non-crystalline Fe₈₂Zr₅Si₈P₅
functional: r2SCAN
remark: a learned potential made the glass
material density: 7.20 g/cm3

(La₂O₃)₀.₄₁₈(HfO₂)₀.₄₄(PbO)₀.₀₇₁(TeO₂)₀.₀₇₁ glass
functional: r2SCAN+rVV10
remark: a learned potential made the glass
material density: 7.15 g/cm3